DFT results

[PET-OMat-S (machine-learned potential)] SrCaMg4Ag2 (Pmm2): formation energy per atom = -0.18 eV atom⁻¹
[mBEEF] La3In5 (Cmcm) (remark: doubtful: it includes the strain energy of another functional's geometry): formation energy per atom = -0.67 eV atom⁻¹
[LDA] BaMgPt2In (I-4m2): formation energy per atom = -0.75 eV atom⁻¹
[LDA] CuCdGaS3 (Cm) (remark: doubtful: it includes the strain energy of another functional's geometry): formation energy per atom = -0.67 eV atom⁻¹
[PET-MAD-S 1.6 (machine-learned potential)] BaPbAl4S8 (P422): formation energy per atom = -1.45 eV atom⁻¹
[PET-MAD-S 1.6 (machine-learned potential)] Ca3AuIn3Ge2 (P-62m): formation energy per atom = -0.68 eV atom⁻¹
[r²SCAN] Cu2ZnGeTe2Se2 (Fmm2): formation energy per atom = -0.31 eV atom⁻¹
[GGA-PBEsol] Zr3N (R-3c): formation energy per atom = -1.02 eV atom⁻¹
[r²SCAN] Ta2NbVO10 (P-4m2): formation energy per atom = -2.90 eV atom⁻¹
[r2SCAN+D3(BJ)] AgPbI3 (Cmc2_1): formation energy per atom = -0.75 eV atom⁻¹
[HSE] GaB4P4Sb (I-4): formation energy per atom = -0.23 eV atom⁻¹
[GGA-PBEsol] Cu4Cd2SiGeSe4Te4 (P1): formation energy per atom = -0.21 eV atom⁻¹
[GGA-PBEsol] TlAsTe2 (R3m): formation energy per atom = -0.10 eV atom⁻¹
[r²SCAN] LiBeAs (P63mc): formation energy per atom = -0.56 eV atom⁻¹
[vdW-DF3-opt1] ZrNbTaAu2 (Cmcm) (remark: doubtful: it includes the strain energy of another functional's geometry): formation energy per atom = -0.28 eV atom⁻¹
[SCAN] OsAlO4 (P2_1/c) (remark: doubtful: it includes the strain energy of another functional's geometry): formation energy per atom = -2.01 eV atom⁻¹
[r2SCAN+SOC] SrCd2Ge2 (I4/mmm): formation energy per atom = -0.36 eV atom⁻¹
[HSE] V3Rh7 (C2/m) (remark: doubtful: it includes the strain energy of another functional's geometry): formation energy per atom = -0.49 eV atom⁻¹
[r²SCAN] Ca2Zn3 (P4/mbm): formation energy per atom = -0.18 eV atom⁻¹
[PET-OMat-S (machine-learned potential)] Hg2MgCd5Te8 (Pm): formation energy per atom = -0.44 eV atom⁻¹
[HSE] Ti4MoIr5 (P4/mmm) (remark: doubtful: it includes the strain energy of another functional's geometry): formation energy per atom = -0.84 eV atom⁻¹
[r²SCAN] Ta3Nb2VN3 (Cm): formation energy per atom = -1.04 eV atom⁻¹
[MACE-MPA-0 (machine-learned potential)] RhNiCuZn (F-43m): formation energy per atom = -0.12 eV atom⁻¹
[r2SCAN+D3(BJ)-ATM] ZrTiAg (P4/nmm): formation energy per atom = -0.05 eV atom⁻¹
[HSE] Mg2RhCoSb2 (Ibam) (remark: doubtful: it includes the strain energy of another functional's geometry): formation energy per atom = -0.52 eV atom⁻¹
[LDA] Sc5ZrN6 (C2/m) (remark: doubtful: it includes the strain energy of another functional's geometry): formation energy per atom = -2.43 eV atom⁻¹
[AM05] TaV4S8 (C2/m) (remark: doubtful: it includes the strain energy of another functional's geometry): formation energy per atom = -0.94 eV atom⁻¹
[vdW-DF3-opt1] Ti5VRh6 (Immm) (remark: doubtful: it includes the strain energy of another functional's geometry): formation energy per atom = -0.74 eV atom⁻¹
[r2SCAN+D3(BJ)-ATM+SOC] Sr4Ag (I4/m) (remark: doubtful: it includes the strain energy of another functional's geometry): formation energy per atom = -0.06 eV atom⁻¹
[LDA] Mo4Se6TeS (P1) (remark: doubtful: it includes the strain energy of another functional's geometry): formation energy per atom = -0.58 eV atom⁻¹
[PET-OMat-S (machine-learned potential)] silver aluminium telluride (P2_1/c): formation energy per atom = -0.32 eV atom⁻¹
[PET-OMat-S (machine-learned potential)] Sc2NiGa (P4/mmm): formation energy per atom = -0.57 eV atom⁻¹